O4STe (space group Ima2) / MACE-MPA-0 (machine-learned potential) / bulk modulus B 34 GPa
Cu2Mn4Ni5Pd (space group I4mm) / N12 (remark: doubtful: it includes the strain energy of another functional's geometry) / formation energy 0.03 eV atom⁻¹
Mo8Ta (space group I4/mmm) / PET-MAD-S 1.6 (machine-learned potential) / elastic constant C44 95.82 GPa / Hill-averaged Poisson ratio 0.267 / polycrystalline longitudinal elastic wave velocity vl 5.324 km/s / S-wave velocity of the polycrystalline material 3.003 km/s / θD from elastic constants 394.9 K
CrCu3Se4 (space group P-43m) / PBEsol / mean density of states in a window of roughly ±0.4 eV centred on EF 0.332 states/eV per atom / spin polarization around the Fermi energy 92.30 % / maximum atom-resolved spin moment 1.251 Bohr magnetons
AlC2TaTi2 (space group P-3m1) / PBEsol / elastic constant C33 332.9 GPa / elastic constant C44 148.3 GPa / Hill-averaged Poisson ratio 0.199
Mn2O8WZr (space group Cmmm), (0 1 0) surface plane, 10.5 Å film / HSE06 (remark: not the ground state; doubtful: it includes the strain energy of another functional's geometry) / surface energy 0.23 J/m^2
rhodium, substitutional silicon impurity (SiRh), 1 in 27 / HSEsol / mean density of states in a window of roughly ±0.4 eV centred on EF 0.845 states/eV per atom
FeIr2Ti3 (space group P4/mmm) / PBEsol / bulk modulus B 233 GPa
Ir8Ni2V (space group C2/m) / r2SCAN / formation energy -0.16 eV atom⁻¹
CoCu2Pt2 (space group R-3m) / LDA / mean density of states in a window of roughly ±0.2 eV centred on EF 0.795 states/eV per atom / spin polarization around the Fermi energy -52.87 % / maximum atom-resolved spin moment 1.782 Bohr magnetons
ScZrSnC (space group P63mc) / PET-OMat-S (machine-learned potential) / isotropic shear modulus μ (Hill approximation) 67.49 GPa / Young's modulus (Voigt–Reuss–Hill average) 166.5 GPa / elastic constant C11 199.1 GPa / elastic constant C12 60.99 GPa / elastic constant C13 56.46 GPa / elastic constant C33 192.7 GPa
Nb4N5 (space group I4/m), (100) surface, 13.7 Å film / HISS+SOC (remark: doubtful: the cell may not be fully relaxed) / work function φ 2.96 eV
beta-cobalt / PBEsol / magnetization M 1.61 μB/atom; vs experiment: saturation moment per atom = 1.751 μB (β)
mitrofanovite Pt3Te4 (space group R-3m), gold-on-platinum substitution (AuPt) (next to 6 Te), 1 in 12 / HSE06 / mean density of states in a window of roughly ±0.4 eV centred on EF 0.299 states/eV per atom
Zr3Te2 (space group I4/mmm), Br substituting for Te, 1 in 10 / r2SCAN+D3(BJ) / substitutional energy -0.09 eV
PdPtTe4 (space group C2/m), (1 1 0) surface plane, 4.0 Å film / HISS / work function φ 4.71 eV